Within DFT-HSE06, the Au-Cr pair ($\mathrm{Au_{Si}}$–$\mathrm{Cr_{i}}$) in diamond cubic silicon (Fd$\bar{3}$m) (charge -1, spin 2, about Cs symmetry, nucleus: Cr with 9 Si at 2.48 to 2.80 Å and 1 Au at 2.59 Å, part of the defect and with the most spin) (remark: transition-metal guests' couplings missed their lab check; sensitive to the k-mesh; rough, as it's sensitive to the k-mesh; the orbital term is left out, and may be large) is found to have a weakest principal component of the chromium-53 hyperfine interaction of 9.33 MHz, a middle ⁵³Cr hyperfine tensor eigenvalue (ordered by absolute value) of 12.5 MHz, a ⁵³Cr hyperfine tensor eigenvalue with the largest absolute value of 13.7 MHz and a core contribution to the hyperfine constant A$_{iso}$(⁵³Cr) of 50.7 MHz.
Within HSE06 on r2SCAN geometries, an O atom (bonded to 3 Ga; 3.01 Å from the defect) at an O vacancy with one H 3.4 Å away (charge +1; as H on metal; the missing O was bonded to 2 Ga and 1 Zn; the metals nearest to the vacant site are Ga at 1.7 Å, Ga at 2.0 Å, Zn at 2.1 Å, Ga at 3.3 Å and Zn at 3.4 Å) in amorphous ternary oxide containing gallium and zinc in a mole ratio of 2 to 1 (remark: such values missed their lab check; a learned potential made the glass) is found to have a ¹⁷O C_Q of 4.45 MHz.
An O atom (bonded to 4 Zn; 3.72 Å from the defect) at an O vacancy (charge +2; the missing O was bonded to 1 Ga and 3 Zn; nearest metals Zn at 2.2 Å, Zn at 2.4 Å, Zn at 2.8 Å, Ga at 2.9 Å and Ga at 3.1 Å) in amorphous Ga-Zn oxide (Ga:Zn = 1:5) was studied in LAK on r2SCAN geometries (remark: such values missed their lab check; a learned potential made the glass; includes a lasting rearrangement of the glass), where its ¹⁷O C_Q equals 1.25 MHz.
the elementary step CO$_{2}$* → CO* + O* on CoAl(110) (Al/Co termination) precovered with 6.6 CO nm⁻² (surface cell area 0.91 nm²) was studied in r2SCAN+rVV10//rev-vdW-DF2 (remark: not checked against measurements; the layer rearranges into a higher form than its reference, and a lower one may exist; the energy of spin polarization is rev-vdW-DF2's; the slab's lower magnetic state isn't used), where its Δ$_{r}$E for separately adsorbed species equals -1.57 eV.
C on Al's site next to a vacancy of Al in α-Al2O3 (R-3c) (charge +3, C3 symmetry, local vibrational mode: the 2nd highest of 2, mostly of atoms other than the defect's C) was studied in PBEsol at r2SCAN's lattice (remark: its lab check passed, but had no case like this; the ground state's spin is unsure), where its wave number within the harmonic approximation equals 1084 cm⁻¹.
Within LAK with a full core hole on r2SCAN geometries, an O atom (neighbours Zn at 1.90 Å (which has 4 O), Zn at 2.02 Å (4 O), Zn at 2.04 Å (4 O), In at 2.07 Å (5 O); 2.38 Å from the defect) at an O vacancy (charge +2; the missing O was bonded to 2 In and 2 Zn; nearest metals Zn at 2.3 Å, Zn at 2.4 Å, In at 2.5 Å, In at 2.6 Å and Zn at 2.9 Å) in amorphous ternary oxide containing indium and zinc in a mole ratio of 1 to 3 (1 eV line broadening, absolute energy scale set by the measured peak of ZnO) (remark: not checked against measurements; a learned potential made the glass) is found to have a X-ray absorption cross-section σ at O K-edge peak 1 of 3 of 0.81 Mb, an O K-edge XAS peak cross-section (peak 2 of 3) of 0.73 Mb and an oxygen K-edge X-ray absorption cross section at peak 3 of 3 of 0.87 Mb.
A C atom (in C9H17N2Zr; bonded to 3 H and N; one of 4 alike) of the adsorbed product of the step O-H* + ZrCp(NMe2)3 → O-Zr(C5H5)(NMe2)2* + HNMe2 on OH/H-terminated Ge(100)-(2×1) (one of each per dimer, all OH on the same side of the dimer row) (θ = 0.78 nm⁻²) was studied in r2SCAN on r2SCAN+rVV10 geometries (remark: the product may have lower forms), where its ground-state Bader charge of C equals 0.37 e, its Bader charge on C in the core-hole state, including the charge of the hole equals -0.76 e, its Bader electrons gained by the adsorbate upon core-hole creation (overestimates the charge transfer) equals 0.10 and its spread of the C 1s initial-state shifts across like atoms (highest minus lowest) equals 0.22 eV.
A Cl atom (bonded to 3 Zn of the surface) of reacted TiCl4 (split into Cl3Ti (on F, O and Zn) and Cl (on Zn)) on wurtzite ZnO(10$\bar{1}$0) bearing 11.9 F per nm² after fluorination (θ = 0.75 nm⁻²) was studied in HSE06 ΔSCF on r2SCAN+rVV10 geometries (remark: not checked against measurements; the surface is metastable, as it has a lower form; other products may be lower), where its Cl 2p3/2 binding energy shift relative to Cl bonded to Ti in gas-phase TiCl$_{4}$ equals 0.08 eV.
Cu(CH3NC(CH2)NCH3) adsorbed on Al/Cu-terminated θ-CuAl2(101) was studied in rev-vdW-DF2 (remark: this method missed its lab check), where its E$_{form}$ using solid Cu and CH$_{4}$, NH$_{3}$ and H$_{2}$ gases as references equals 3.65 eV.
Within r2SCAN+rVV10, adsorbed CH$_{4}$ on β-Si$_{3}$N$_{4}$(10$\bar{1}$0) with surface densities of 4.5 nm⁻² NH$_{2}$ and 4.5 nm⁻² NH (coverage 0.76 × 10¹⁴ cm⁻², molecular state) (remark: not checked against measurements) is found to have an E$_{ad}$ (negative values indicate attraction to the surface) of -0.20 eV.
polar orthorhombic (Pca21) ZrO2 with Er on 6.25% of the cation sites and compensating vacancies on 1.56% of the O sites ((001) film at -2% biaxial strain, one quasi-random Zr30Er2O63 cell, uniform polarization reversal through the tetragonal structure) was studied in r2SCAN+rVV10 (remark: not checked against measurements), where its polarization switching barrier equals 31.5 meV per formula unit, its E$_{reversed}$ − E$_{initial}$ (dopants fixed in place) equals 14.5 meV per formula unit and its switched charge density along c divided by two (P$_{s}$) equals 54.0 μC cm⁻².
Within RPBE//rev-vdW-DF2, Co/Si-terminated CoSi$_{2}$(110) with adsorbed SiH$_{3}$SiHSiH$_{2}$ (remark: the same calculation in rev-vdW-DF2 missed its lab check; some starts fell apart, so it may be short-lived) is found to have a formation energy relative to SiH$_{4}$(g) and H$_{2}$(g) of -0.74 eV.
the reaction Ru(acac)2(CO)2* → Ru(CH3C(O)CC(CH3)O)(acac)(CO)2* + H* on Al-terminated RuAl(100) precovered with 2.5 CH3 per nm² (1.61 nm² cell, acac: acetylacetonate) was studied in harmonic transition-state theory on RPBE//rev-vdW-DF2 (remark: the barrier may be far too high, as the path may not begin at the reactant's lowest pose; any barrier to entering the layer is left out; may be too fast, as any rise to the separated fragments isn't counted), where its log10(reaction probability per collision from the gas) at 300 °C, site blocking by the layer ignored equals -5.3.
Within DFT (LDA), AlN in the NaCl (B1) structure containing 4.17% zinc and 4.17% germanium on the metal sites (zero pressure, one Al$_{44}$Zn$_{2}$Ge$_{2}$N$_{48}$ SQS) (remark: not checked against measurements) is found to have a lattice parameter a of 4.029 Å.
the transition state of the gas-phase reaction CoCp(CO)2 + SiF(OSiH3)3 → CoF(CO)2 + Si(OSiH3)3(cyclo[CHCHCHCHCH]) (triplet path, step 1 of 2; second reactant: a molecular model of a fluoride; surface modeled: silica) was studied in ωB97X-D3(BJ) (remark: another of the model's groups binds in the highest saddle, which may lie too low), where its Si-C bond distance (bond that forms during the reaction) equals 2.04 Å and its Mayer bond order for the silicon–carbon bond established in the course of the reaction equals 0.79.
Within RPBE//r2SCAN+rVV10, the etch step COF2(g) → COF (on 1 Hf and 1 O) + F (on 2 Hf), with the surface's O-Hf formed, and Hf-O and O-Hf parted (COF2 breaking its C-F bond) on bare amorphous HfO$_{2}$ surface (1.19 nm² surface cell) (remark: not checked against measurements; one patch of a glass that a learned potential made) is found to have a binding energy of the reactant on the surface before reaction (negative if bound) of -0.08 eV and an energy change from the separated reactants to the product of -1.87 eV.
the elementary step cyclo[CCCH$_{2}$CHCCHCH$_{2}$CH]* + O* -> cyclo[CCCHCH$_{2}$CHCCHCH]* + OH* on the Pt(111) surface was studied in harmonic transition-state theory on optB88-vdW//rev-vdW-DF2 (remark: the same calculation in rev-vdW-DF2 missed its lab check on barriers), where its log10 of the forward rate constant in s⁻¹ at 200 °C, per site at unit coverages equals -1.6, its log10 of the forward rate constant in s⁻¹ at 300 °C, per site at unit coverages equals 1.1, its log10 of the forward rate constant in s⁻¹ at 400 °C, per site at unit coverages equals 2.9 and its lg(k$_{rev}$/s⁻¹) at 300 °C, site-normalised, unit coverages equals 1.8.
the reaction Ta(cyclo[CCHCHCHCH])(Cp)* → Ta(Cp)* + cyclo[CCHCHCHCH]* on Si-terminated TaSi2(10-12) was studied in harmonic transition-state theory on optB88-vdW//rev-vdW-DF2 (remark: the same calculation in rev-vdW-DF2 missed its lab check on barriers; an adsorbate's ring lies on the surface, and has nearly left its metal), where its log10 k$_{f}$(200 °C) in s⁻¹ equals 4.7, its log10 k$_{f}$(300 °C) in s⁻¹ equals 6.2 and its log10 k$_{f}$(400 °C) in s⁻¹ equals 7.3.
Within RPBE//rev-vdW-DF2, the elementary step Si$_{3}$H$_{8}$* → SiH$_{3}$SiH$_{2}$SiH$_{2}$* + H* on tetragonal WSi$_{2}$(112) (Si termination) with N(CH$_{3}$)$_{2}$ pre-adsorbed at 4.0 per nm² (surface cell area 1.24 nm²) (remark: the reactant is unbound in this method, so this means little) is found to have a transition-state energy relative to the adsorbed reactant of 1.42 eV.
An O atom (bonded to 4 Zn; 3.55 Å from the defect) at an O vacancy (charge +2; the missing O was bonded to 1 In and 3 Zn; nearest metals Zn at 2.4 Å, Zn at 2.5 Å, Zn at 2.7 Å, Zn at 3.1 Å and In at 3.1 Å) in amorphous ternary oxide containing indium and zinc in a mole ratio of 1 to 5 was studied in DFT-r2SCAN (remark: not checked against measurements; a learned potential made the glass; includes a lasting rearrangement of the glass; without the cell's charged background, about 0.2 eV higher per unit of positive charge; with the core hole its sign may differ), where its initial-state ΔBE(O 1s) vs. the O mean in the defect-free film equals 0.07 eV and its O 1s binding energy shift without final-state effects, relative to the same atom in the absence of the defect equals 0.21 eV.
Within r2SCAN+rVV10//rev-vdW-DF2, SiH$_{3}$SiH$_{2}$SiH$_{2}$ on Ni/Si-terminated NiSi(111) with 0.6 iPr-dad nm⁻² preadsorbed (1.54 nm² cell, iPr-dad: 1,4-diisopropyl-1,4-diazabutadiene) (remark: the same calculation in rev-vdW-DF2 missed its lab check on clean surfaces) is found to have a formation energy relative to SiH$_{4}$(g) and H$_{2}$(g) of -1.26 eV.
Within HSE06 ΔSCF on r2SCAN geometries, the Be-H pair ($\mathrm{Be_{Si}}$–$\mathrm{H_{i}}$) in 4H-silicon carbide (4H polytype, charge -1, on the Si site with 4 C at 1.89 to 1.90 Å, atom: C with 1 H at 1.08 Å and 3 Si at 1.86 Å, 1.1 Å from the defect) (remark: such values missed their lab check; it made C-H's shift too negative) is found to have a C 1s binding energy shift with respect to the corresponding site in the pristine bulk of -0.27 eV and a C 1s core-level binding energy shift relative to the average over C sites in the perfect crystal of -0.29 eV.
the reaction Ni(tmeda)(C2H5)Cl* + H* → Ni(tmeda)Cl* + C2H6* on Al-terminated NiAl(100) (tmeda: tetramethylethylenediamine) was studied in optB88-vdW//rev-vdW-DF2 (remark: the same calculation in rev-vdW-DF2 missed its lab check; a bond is so stretched that an adsorbate may be little more than its pieces; a pose with a barely broken bond is lower; an earlier saddle may be higher; the top lies below the separated reactants or products), where its E$_{act}$ vs. separately adsorbed reactants equals -0.14 eV.
a ferroelectric Pca2_1 Hf$_{0.5}$Zr$_{0.5}$O$_{2}$(001) film sandwiched between Cu(111) electrodes under short-circuit conditions (monodomain ordered-alloy ferroelectric 8 cation layers thick, fcc Cu constrained to its in-plane lattice, abrupt interfaces, polarization with respect to Fm-3m fluorite) was studied in r2SCAN+rVV10 (remark: not checked against measurements), where its out-of-plane electric field in the film (negative when opposite to the polarization) equals 4.9 MV/cm.
F trapped at a vacancy of Si in orthorhombic zirconium disilicide (ZrSi$_{2}$) (Cmcm) (most favorable of the nonequivalent Si sites, F surrounded by 2 Zr and 3 Si atoms) was studied in r2SCAN+rVV10 on rescaled r2SCAN geometries (remark: not checked against measurements), where its E$_{b}$ of interstitial F to the vacancy (no ZPE, E$_{b}$ > 0 for attraction) equals 1.96 eV and its trapping energy of interstitial fluorine at the vacancy (positive if trapping is favourable, including r2SCAN zero-point energy) equals 1.98 eV.
A Rh-on-Ge substitution in rutile germania (P4$_{2}$/mnm) (charge +1, spin 1, about D2h symmetry, nucleus: O with 2 Ge at 1.90 to 1.91 Å and 1 Rh at 1.92 Å, 1.92 Å from the atom with the most spin, mean of 2 alike) was studied in DFT-HSE06, where its ¹⁷O isotropic hyperfine coupling constant equals -3.20 MHz, its axial component of the ¹⁷O hyperfine tensor, (A∥ − A$_{iso}$)/2 equals -7.51 MHz, its ¹⁷O quadrupolar coupling constant C$_{Q}$ equals 7.19 MHz, its η$_{EFG}$ equals 0.48, its integrated spin magnetization in the atom's Voronoi volume equals 0.104 electrons and its integrated s spin density inside the atomic PAW sphere equals 0.001 electrons.
Within LAK ΔSCF on r2SCAN geometries, a Zn atom (neighbours O at 1.91, 1.97 and 2.14 Å; H at 1.64 Å; nearest metal In at 3.03 Å; 1.64 Å from the defect) at an O vacancy holding one H (charge -1; as H on metal; the missing O was bonded to 1 In, 1 Ga and 2 Zn; nearest metals Zn at 1.6 Å, Ga at 1.7 Å, Zn at 2.0 Å, In at 2.6 Å and Zn at 3.2 Å) in amorphous In-Ga-Zn-O (In:Ga:Zn = 4:2:3) (remark: not checked against measurements; a learned potential made the glass; it may ionize in a larger cell; metals trap two of the electrons, and in HSE06 such forms are almost never as stable as charge +1; without the cell's charged background, about 0.2 eV higher per unit of positive charge) is found to have a ΔE$_{B}$(Zn 2p) with respect to the pristine-film Zn average of 0.13 eV.
gaseous tBuI (name: tert-butyl iodide) was studied in binary-encounter-Bethe (BEB) theory on G0W0 levels//ωB97X-D3(BJ) (remark: not checked against measurements), where its total electron-impact ionization cross section at 10 eV equals 0.308 Å², its total electron-impact ionization cross section at 12 eV equals 1.37 Å², its total electron-impact ionization cross section at 15 eV equals 3.47 Å², its total electron-impact ionization cross section at 20 eV equals 7.51 Å², its total electron-impact ionization cross section at 30 eV equals 13.0 Å² and its total electron-impact ionization cross section at 50 eV equals 16.8 Å².
Within DFT-r2SCAN, (O$_{2}$)_i in amorphous In–Ga–Zn–O (In:Ga:Zn = 2:1:1) (adjacent to a void, where the 0 charge state is a spin-triplet O$_{2}$ molecule with one O coordinated to In at 2.56 Å and the other to no cation, E$_{F}$ at the conduction band edge, with respect to gaseous O$_{2}$) (remark: a learned potential made the glass; not checked against measurements, and a related check on crystals missed; without dispersion; one site in one model) is found to have an E^f (q = 0) of 0.51 eV, an E^f (q = -1) of -0.01 eV and an E^f (q = -2) of -0.36 eV.
Within rev-vdW-DF2, the band of the bend of OH bonded to Si (the lower in wavenumber of 2 such; one mode per cell) at the reacting site after the step O-HfCl3* + tBuOH → O-HfCl2(OtBu)* + HCl (earlier: HfCl4 binds at O-H and loses Cl as HCl) on hydroxylated α-cristobalite SiO$_{2}$(101) (single silanols, 4.9 OH/nm²) (cell area 1.6 nm²) (remark: such values missed their lab check in r2SCAN+rVV10; the product may have lower forms) is found to have a wave number (harmonic) of 855 cm⁻¹.
Within r2SCAN+rVV10, a single Rh adatom on Mg(0001) (remark: this method missed its lab check on barriers) is found to have an E$_{d}$ (hopping, easiest direction) of 0.198 eV.
An aluminum–nitrogen divacancy ($\mathrm{v_{Al}}$–$\mathrm{v_{N}}$) in w-aluminum nitride (total magnetic moment 0 μB for q = +2 and 1 μB for q = +1) was studied in HISS (remark: the spin is unsure; may be a broken-symmetry spin state; such values missed their lab check), where its luminescence band width at 0 K for capture of an electron by the defect with charge +2 equals 0.59 eV and its luminescence band width at 0 K for capture of a hole by the defect with charge +1 equals 0.55 eV.